DFT results

| compound | case | method | remark | result |
|---|---|---|---|---|
| trivalent silicon center (three Si-Si back bonds) plus added fluorine near the (001) Si/HfSiO4 boundary | 0.7 Å below the upper HfSiO4/Si(001) interface (interface 1), in the Si | HISS | one site in one model; the site was built around H, so may be tight; a lower structure may be missing; not checked against measurements | E_bind of F (isolated-atom reference, positive = stable against loss of the atom), same charge 0 with and without the atom 5.59 eV; binding energy relative to an isolated F atom with the Fermi level at the Si valence band maximum (positive = bound) 5.35 eV; binding energy relative to an isolated F atom with the Fermi level at Si midgap (positive = bound) 5.59 eV; fluorine binding energy referenced to the free atom for a Fermi level at the silicon conduction band edge (positive when bound) 5.48 eV |
| polar Pca2₁ phase of Hf0.5Zr0.5O2 doped with N on 3.12% of anion sites and compensated by vacancies on 1.56% of O sites | (111) layer biaxially strained by -2%, one Hf16Zr16O61N2 quasirandom cell, no configurational averaging | r²SCAN+rVV10 | - | average effective coordination number of Hf 6.7; mean interatomic distance from Hf to its bonded neighbors 2.120 Å; average effective coordination number of Zr 6.7; mean interatomic distance from Zr to its bonded neighbors 2.131 Å; average effective coordination number of O 3.4; mean interatomic distance from O to its bonded neighbors 2.125 Å |
| cubic scandium(III) oxide | oxygen vacancy, net magnetization 1 μB (q = +1), 0 μB (q = 0) | HSE06 hybrid DFT | - | configuration-coordinate difference ΔQ between the q = +1 and q = 0 equilibrium geometries 1.48 amu^½ Å; peak atomic displacement for the +1/0 charge-state pair 0.10 Å |
| 4H-carborundum | rhodium substitutional on silicon, 4H polytype, charge -1, spin 1, on the hexagonal site of Si, about Cs symmetry, nucleus: C with 4 Si at 1.88 to 1.90 Å, 4.76 Å from the atom with the most spin | HSE06 hybrid DFT | the ground state is unsure | isotropic HFCC for ¹³C 8.87 MHz; ¹³C anisotropic hyperfine parameter b (A∥ = a + 2b) 0.98 MHz; Voronoi spin population of the atom 0.020 electrons; site-projected net spin of s character (PAW sphere) 0.003 electrons; p-projected spin magnetization within the atom's PAW sphere 0.010 electrons |
| reactant complex of the gas-phase protolysis WH2Cp2 + CH3C(O)OH → WH(CH3C(O)O)Cp2 + H2 | spin singlet | r²SCAN-D4//ωB97X-D3(BJ) | not checked against measurements | enthalpy relative to the separated reactants at 298 K -38.1 kJ/mol |
| hydroxylated monoclinic ZrO2(-111), with 4.5 bridging OH per nm² | surface O atom (bonded to H and Zr; 0.4 Å above the adsorbate-free surface's top heavy atom) beside intact adsorbed SiMe3(OMe), coverage 0.75 per nm² | r²SCAN+rVV10 | a bond of the surface opens | r(O-H) 0.96 Å; r(O-Zr) 2.04 Å |
| amorphous gallium-zinc oxide (2:1 Ga:Zn) | O atom (of a hydroxyl; neighbours Ga at 1.88 Å (which has 5 O), Zn at 2.01 Å (3 O); H at 0.969 Å; 0.97 Å from the defect) at interstitial H (charge -1; as a hydroxyl; nearest metals Ga at 2.4 Å, Zn at 2.5 Å, Zn at 3.1 Å, Ga at 3.1 Å and Zn at 3.2 Å) | HSE06 on r²SCAN geometries | such values missed their lab check; a learned potential made the glass; it may ionize in a larger cell; metals trap two of the electrons | C_Q(¹⁷O) -7.05 MHz; EFG asymmetry parameter η 0.80 |
| gallium and lanthanum co-doped AlN, hexagonal BN-like polymorph with planarity enforced, 8.33% and 8.33% of cation sites respectively | stress-free, Al40Ga4La4N48 SQS supercell, one configuration | DFT-LDA | not checked against measurements | a lattice parameter 3.359 Å; unit-cell dimension along the c axis 4.301 Å |
| BP (F-43m) at 6.25% Ge occupancy of the B site (2.7×10²¹ Ge atoms per cm³) | periodically doped with neutral impurities, r2SCAN cell parameters from before doping, excluding SOC | HSE06 on r²SCAN geometries | this method missed its lab check | conduction-electron optical mass m_opt 0.420 mₑ; ωp (unscreened) 2.97 eV |
| pristine InP(110) | surface In atom (bonded to 3 P, and to N of the adsorbate; 0.5 Å below the adsorbate-free surface's top heavy atom) beside intact adsorbed NH3, adsorbed at a surface density of 0.68 × 10¹⁴ per cm² | PBEsol ΔSCF on r²SCAN+rVV10 geometries | its lab check passed, but had no case like this | ΔEB(In 3d5/2) relative to the substrate line 0.04 eV |
| bilayer of GaSe-type GaInS2 (S-In-Ga-S from the bottom) on GaSe in AbbA CaaC stacking | atomic planes listed from the bottom, A/B/C for anions, layers strained to share one in-plane unit cell | optB86b-vdW | not checked against measurements | VBM relative to the vacuum level above -5.602 eV; CBM vs. vacuum (top surface) -4.497 eV |
| rock salt GaN with Sr on 4.17% of the cation sites and Hf on 4.17% of the cation sites | stress-free, one quasi-random Ga44Sr2Hf2N48 cell | r²SCAN+rVV10 | not checked against measurements | a lattice parameter 4.282 Å |